α-cristobalite SiO₂(101) surface with 4.9 single silanol groups/nm², reaction O-AlMe(OH)* + H2O → O-Al(OH)2* + CH4 (co-reactant's ligand exchange; following O-H* + AlMe3 → O-AlMe2* + CH4 and then O-AlMe2* + H2O → O-AlMe(OH)* + CH4; the grafted Al is bonded to one O and one OH of the surface), 1.63 nm² cell; r2SCAN+rVV10; length of the new Al-O bond in the product 1.72 Å; length of the new H-O bond in the product 0.98 Å